Q: What does r2SCAN give for Cs2PdF5 (space group P4/mmm)?
A: The nearest neighbours (Pd–F) is 1.96 Å and the nearest neighbours (Cs–F) is 3.14 Å.

Q: What does r2SCAN give for BaRh6Ge4 (space group P-6m2)?
A: The nearest neighbours (Rh–Ge) is 2.51 Å and the nearest neighbours (Ba–Ge) is 3.21 Å.

Q: What does r2SCAN give for Y(TeO3)Cl (space group Pnma)?
A: The nearest neighbours (Te–O) is 1.85 Å, the nearest neighbours (Y–O) is 2.18 Å and the nearest neighbours (Y–Cl) is 2.78 Å.

Task: estimate the r2SCAN result for Fe2Rh6Ir (space group C2/m).
Answer: nearest neighbours (Fe–Rh) 2.63 Å and nearest neighbours (Rh–Ir) 2.69 Å